First-principles data

Task: estimate the AM05 result for PdNi2B in Cmcm.
Answer: density of states N(E) averaged over approximately E$_{F}$ ± 0.2 eV 0.640 states/eV per atom

Q: What does r2SCAN+SOC give for LaPdSi$_{2}$ in Cmcm?
A: The density of states N(E) averaged over approximately E$_{F}$ ± 0.2 eV is 0.370 states/eV per atom.

Q: What does PBEsol+SOC give for MnCo$_{2}$Ge in Fm$\bar{3}$m (-3% (001) biaxial strain) (remark: doubtful: the average over energy may be far from the value at the Fermi level itself, and can even change the other way)?
A: The density of states N(E) averaged over approximately E$_{F}$ ± 0.2 eV is 0.412 states/eV per atom.

Task: estimate the LDA result for Ti$_{2}$Ni$_{4}$SnGa in P4/mmm.
Answer: density of states N(E) averaged over approximately E$_{F}$ ± 0.2 eV 0.846 states/eV per atom

Task: estimate the GGA-PBEsol result for UMn$_{2}$Ge$_{2}$ in I4/mmm.
Answer: density of states N(E) averaged over approximately E$_{F}$ ± 0.2 eV 1.612 states/eV per atom, spin polarisation in the vicinity of the Fermi level 63.92 % and largest single-site spin moment (m$_{max}$) 1.810 μ_B

Q: What does GGA-PBEsol give for FeRu6Zn in P4/mmm?
A: The density of states N(E) averaged over approximately E$_{F}$ ± 0.2 eV is 1.194 states/eV per atom.

Q: What does LDA give for Co2NiAl3 in P4/mmm?
A: The density of states N(E) averaged over approximately E$_{F}$ ± 0.2 eV is 0.573 states/eV per atom.

Q: What does MS-PBEl give for MoPtGa in Cmmm (-1% uniaxial strain along [100])?
A: The density of states N(E) averaged over approximately E$_{F}$ ± 0.2 eV is 0.525 states/eV per atom.

Task: estimate the LDA+U+SOC result for GdRhGa in P$\bar{6}$2m.
Answer: density of states N(E) averaged over approximately E$_{F}$ ± 0.2 eV 0.644 states/eV per atom, largest single-site spin moment (m$_{max}$) 6.886 μ_B and maximum magnitude of the site-projected orbital moment 0.010 μ_B

Q: What does BEEF-vdW give for SiTe in P63mc?
A: The density of states N(E) averaged over approximately E$_{F}$ ± 0.2 eV is 0.259 states/eV per atom, the average v$_{F}$ is 2.562 10⁵ m/s and the total energy with respect to the Cmc21 structure is 438.9 meV/atom.

Q: What does GGA-PBEsol give for MgLa$_{3}$N in Pmmm (-2% (010) biaxial strain)?
A: The density of states N(E) averaged over approximately E$_{F}$ ± 0.2 eV is 1.070 states/eV per atom, the strain energy is 4.940 meV/atom and the mean in-plane stress (negative in compression) is -1.518 GPa.

Q: What does SG4 give for Zr$_{3}$Ti$_{2}$VPd$_{2}$ in C2?
A: The density of states N(E) averaged over approximately E$_{F}$ ± 0.2 eV is 1.180 states/eV per atom.

Q: What does LDA give for Ba3GaO in Pm-3m?
A: The density of states N(E) averaged over approximately E$_{F}$ ± 0.2 eV is 0.930 states/eV per atom.

Task: estimate the TM result for W$_{2}$RuCo$_{3}$ in R$\bar{3}$m (in the Nb$_{2}$RuCo$_{3}$ lattice).
Answer: density of states N(E) averaged over approximately E$_{F}$ ± 0.2 eV 1.067 states/eV per atom, spin polarisation in the vicinity of the Fermi level -18.79 % and largest single-site spin moment (m$_{max}$) 1.310 μ_B

Q: What does LDA give for Mo$_{3}$CrN$_{4}$ in R$\bar{3}$m (remark: doubtful)?
A: The density of states N(E) averaged over approximately E$_{F}$ ± 0.2 eV is 0.766 states/eV per atom and the largest single-site spin moment (m$_{max}$) is 2.081 μ_B.

Q: What does LDA give for MoSiO$_{2}$ in P3m1?
A: The density of states N(E) averaged over approximately E$_{F}$ ± 0.2 eV is 0.315 states/eV per atom and the average v$_{F}$ is 5.520 10⁵ m/s.

Task: estimate the GGA-PBEsol result for ordered Ta$_{0.5}$Nb$_{0.5}$Pd$_{2}$ in Cmmm (-1% (001) biaxial strain).
Answer: density of states N(E) averaged over approximately E$_{F}$ ± 0.2 eV 0.598 states/eV per atom, strain energy 4.612 meV/atom and mean in-plane stress (negative in compression) -4.946 GPa

Task: estimate the v2-sregTM result for NbSnPtTe$_{6}$ in R3 (remark: doubtful).
Answer: density of states N(E) averaged over approximately E$_{F}$ ± 0.2 eV 0.482 states/eV per atom

Task: estimate the PBEsol+SOC result for Ca2RhZnO6 in C2/m (at 10 GPa).
Answer: density of states N(E) averaged over approximately E$_{F}$ ± 0.2 eV 0.454 states/eV per atom, largest single-site spin moment (m$_{max}$) 1.111 μ_B and maximum magnitude of the site-projected orbital moment 0.007 μ_B

Task: estimate the r2SCAN+rVV10 result for WPtNi$_{2}$Ge$_{2}$ in P4mm.
Answer: density of states N(E) averaged over approximately E$_{F}$ ± 0.2 eV 0.654 states/eV per atom

Q: What does LDA (VWN) give for Zn$_{2}$InSb$_{2}$ in I4/mmm (+1.2% (110) biaxial strain)?
A: The density of states N(E) averaged over approximately E$_{F}$ ± 0.2 eV is 0.323 states/eV per atom.

Q: What does GAM give for RuCu$_{3}$Al$_{6}$ in P3m1 ([1$\bar{1}$00], [0001] shear strain component = +1.2%)?
A: The density of states N(E) averaged over approximately E$_{F}$ ± 0.2 eV is 0.217 states/eV per atom, the strain energy is 0.507 meV/atom and the shear stress σ$_{s}$ is 0.878 GPa.

Q: What does LDA give for Ag2CuAl5 in Cmmm (-0.75% biaxial strain in the (010) plane)?
A: The density of states N(E) averaged over approximately E$_{F}$ ± 0.2 eV is 0.328 states/eV per atom.

Task: estimate the rSCAN result for W$_{3}$NbAl$_{2}$N$_{2}$ in P3m1.
Answer: density of states N(E) averaged over approximately E$_{F}$ ± 0.2 eV 0.616 states/eV per atom

Q: What does HSE06+D3(BJ) give for 3R-tantalum carbosulfide in R$\bar{3}$m (+3% (0001) biaxial strain, out-of-plane dimension fixed)?
A: The density of states N(E) averaged over approximately E$_{F}$ ± 0.2 eV is 0.244 states/eV per atom, the strain energy is 32.41 meV/atom and the mean in-plane stress (negative in compression) is 10.95 GPa.

Q: What does BEEF-vdW give for VFe$_{2}$B$_{4}$ in Immm?
A: The density of states N(E) averaged over approximately E$_{F}$ ± 0.2 eV is 0.569 states/eV per atom, the spin polarisation in the vicinity of the Fermi level is -57.04 % and the largest single-site spin moment (m$_{max}$) is 1.201 μ_B.

Q: What does OFR2 give for Sc$_{6}$SiC in P2/m (remark: doubtful: the average over energy may be far from the value at the Fermi level itself, and can even change the other way)?
A: The density of states N(E) averaged over approximately E$_{F}$ ± 0.2 eV is 1.221 states/eV per atom.

Task: estimate the rev-vdW-DF2 result for Ga$_{2}$S$_{2}$Te in R$\bar{3}$m.
Answer: density of states N(E) averaged over approximately E$_{F}$ ± 0.2 eV 0.252 states/eV per atom, G$_{VRH}$ 15.57 GPa, modulus of elasticity (Hill average) 41.49 GPa, C$_{11}$ 109.6 GPa, C$_{12}$ 46.84 GPa and C$_{13}$ 19.58 GPa

Q: What does OFR2 give for CuAl$_{6}$ in I4/mmm (-1.5% (001) biaxial strain)?
A: The density of states N(E) averaged over approximately E$_{F}$ ± 0.2 eV is 0.360 states/eV per atom.

Q: What does HISS give for Sc$_{2}$FeAl$_{4}$Ge$_{2}$ in I4/mmm?
A: The density of states N(E) averaged over approximately E$_{F}$ ± 0.2 eV is 0.316 states/eV per atom.

Q: What does HSEsol give for Fe5Al3 in Im-3m (-1% biaxial strain in the (001) plane)?
A: The density of states N(E) averaged over approximately E$_{F}$ ± 0.2 eV is 0.266 states/eV per atom, the spin polarisation in the vicinity of the Fermi level is -10.48 % and the largest single-site spin moment (m$_{max}$) is 2.982 μ_B.

Q: What does LDA give for Ti$_{3}$MoAl$_{2}$ in P4/mmm?
A: The density of states N(E) averaged over approximately E$_{F}$ ± 0.2 eV is 0.633 states/eV per atom.